Simulation summary

When Cs₂TcOF₅ (I4mm) is calculated with r2SCAN shifted to the HSE06 gap, the ordinary refractive index at 589 nm is 1.63 and the refractive index along the c axis at 589 nm is 1.70.